Computed values

HNaO7P2Zn (space group #2) by r2SCAN → Zn 3d electron count per atom (filled states) 10, VBM-referenced center of mass of the occupied Zn 3d partial DOS -3.52 eV, H 1s electron count per atom (filled states) 0.4, VBM-referenced center of mass of the occupied H 1s partial DOS -7.74 eV, P 3p electron count per atom (filled states) 1.1, VBM-referenced center of mass of the occupied P 3p partial DOS -5.34 eV
Cs2Hg2ThI6 (space group C2/m) by r²SCAN+rVV10 → Cs 5p electron count per atom (filled states) 6.0, VBM-referenced center of mass of the occupied Cs 5p partial DOS -8.15 eV, Hg 5d electron count per atom (filled states) 10, VBM-referenced center of mass of the occupied Hg 5d partial DOS -4.87 eV, Th 6d electron count per atom (filled states) 2.3, Th 5f electron count per atom (filled states) 0.6